- gaseous LiH, name: lithium hydride: ωB97M-V//ωB97X-D3(BJ) (remark: more diffuse functions might bind the anion more) adiabatic electron affinity 0.13 eV
- 4H-SiC, F_i–F_i complex, 4H polytype, charge 0, C1 symmetry, local vibrational mode: the 2nd highest of 2, in a phonon gap: PBEsol at r2SCAN's lattice (remark: its lab check passed, but had no case like this) harmonic vibrational frequency 625 cm^-1
- amorphous Al2O3 surface with OH at an areal density of 7.2 nm⁻², Cl atom (bonded to Si; Cl-Si 2.36 Å; one of 2 alike) of intact adsorbed SiMeCl3, adsorbed at an areal density of 0.90/nm²: r2SCAN ΔSCF on r2SCAN+rVV10 geometries (remark: not checked against measurements; one small patch, and a learned potential made the glass; the surface is metastable, as it has a lower form; at best metastable, as a reacted form is lower; a bond of the surface opens) core-level Cl 2p3/2 binding-energy shift (relative to Cl bonded to Si in gaseous SiMeCl3) -3.13 eV, initial-state part of the Cl 2p3/2 shift (relative to Cl bonded to Si in gaseous SiMeCl3) -1.98 eV, final-state (screening) part of the Cl 2p3/2 shift (relative to Cl bonded to Si in gaseous SiMeCl3) -1.15 eV
- wurtzite BeO, Ru_Be center, atoms exchanged with reservoirs of the pure elements: r2SCAN with HSE06 band edges (remark: not converged with the cell's size; not checked against measurements) defect formation energy at mid-gap 9.61 eV, ground-state defect charge for EF − EV = Eg/2 0.00 e
- clean Ir(111) surface, adsorbed product of the step GeH4 → GeH3* + H*, adsorbed at an areal density of 0.98/nm²: r2SCAN on r2SCAN+rVV10 geometries (remark: the product may have lower forms) WF after adsorption 5.50 eV
- amorphous In-Zn-O with In:Zn = 1:2, O atom (bonded to 1 In and 3 Zn at 1.91 to 2.12 Å), pristine, quenched model 1: r²SCAN (remark: such values missed their lab check; a learned potential made the glass) ¹⁷O QCC (C_Q) 2.83 MHz, asymmetry parameter η of the electric field gradient tensor 0.09
- gaseous AlMe(NH2), name: amido(methyl)aluminium: ωB97M-V//ωB97X-D3(BJ) Al 3s character of the excess-electron orbital in the relaxed anion 38 %, Al 3p character of the excess-electron orbital in the relaxed anion 33 %, C 2p character of the excess-electron orbital in the relaxed anion 8 %, H 1s character of the excess-electron orbital in the relaxed anion 5 %, fraction of the relaxed anion's excess-electron orbital outside the occupied free-atom shells 10 %, rms radius of the anion orbital holding the extra electron after geometry relaxation 2.2 Å
- elementary step Si3H8* → SiH3SiHSiH3* + H* on the Si termination of tetragonal MoSi2(112) at 12.1 nm⁻² O precoverage, cell cross-section 1.24 nm^2: rev-vdW-DF2 (remark: not checked against measurements; the surface itself rearranges; the layer has a lower arrangement that the search missed; may include a further rebuilding of the surface) ΔE of reaction with adsorbates at infinite separation -0.36 eV